[HISS] interstitial H in amorphous In-Ga-Zn oxide (In:Ga:Zn = 1:1:4), mean over sites (remark: a learned potential made the glass; leaves out levels buried in the valence band, so may be too shallow): filled Kohn-Sham level of H relative to the conduction band minimum (charge -1) = -2.78 eV
[HSE06 (relaxed in HSE06)] hydrogen interstitial (H_i) in a-In-Ga-Zn-O with In:Ga:Zn = 2:2:1, average over sites (remark: a learned potential made the glass; probably too shallow; leaves out levels buried in the valence band, so may be too shallow): filled Kohn-Sham level of H relative to the conduction band minimum (charge -1) = -2.05 eV
[HSE06] low-density amorphous InGaZnO4 (mass density 4.75 g/cm³) containing an H_i defect, average over sites (remark: a learned potential made the glass; probably too shallow; only 16 of 32 sites gave a value; leaves out levels buried in the valence band, so may be too shallow): filled Kohn-Sham level of H relative to the conduction band minimum (charge -1) = -2.14 eV
[HSE06] hydrogen interstitial (H_i) in a-In-Ga-Zn-O with In:Ga:Zn = 10:1:1, average over sites (remark: a learned potential made the glass; probably too shallow; leaves out levels buried in the valence band, so may be too shallow): filled Kohn-Sham level of H relative to the conduction band minimum (charge -1) = -1.59 eV
[HSE06] interstitial H in amorphous Ga-Zn-O with an Ga/Zn atomic ratio of 1/2, mean over 5 sites with 1 Ga and 1 Zn nearby (remark: a learned potential made the glass; probably too shallow; leaves out levels buried in the valence band): filled Kohn-Sham level of H relative to the conduction band minimum (charge -1) = -2.43 eV